Simulation summary

Crystal, Symmetry, Case, Theory, C_Q(³⁵Cl) [MHz], Site spin magnetisation (Voronoi-cell integration) [electrons]
4H-SiC, P63mc, "As on Si's site next to Cl on C's site, 4H polytype, charge -1, spin 1/2, on the hexagonal site of C and the hexagonal site of Si, about C1 symmetry, nucleus: Cl with 2 Si at 2.12 to 2.40 Å, part of the defect, 2.4 Å from the atom with the most spin", DD-PBE0 on HSE06 geometries, -23.7, 0.020